Computed values

Ag2In2Zr2Te3Se3 in Pm, monoclinic was studied in PBEsol, where its formation energy equals -0.6 eV/atom.
MgAgPtZn in F-43m was studied in PBEsol (remark: without LO-TO splitting), where its highest optical phonon frequency at Γ equals 279 1/cm.